* C$_{2}$H$_{4}$/(2×1)-O/W(110) with half a monolayer of threefold-site O, intact molecule, surface coverage 0.88 nm^-2: RPBE shortest C-W bond length between adsorbate and surface 2.24 Å